Calculated properties

## the MnP-type NiSi(010) / 7 atomic planes of N-terminated rock-salt TaN(111) / MnP-type NiSi(010) junction, listed from the bottom up, matched at 3:10:3 surface cells, strained by up to 2.3%, each crystal's close-packed rows turned from the last one's by 7° then 7°
r2SCAN results
remark: an idealized interface; a layer is distorted or partly rebuilt
net charge per unit area of the bottom NiSi from Bader analysis: 5.2 e/nm²
net sheet charge density of the TaN (Bader partitioning): -10.4 e/nm²
Bader net charge per unit area, upper NiSi: 5.2 e/nm²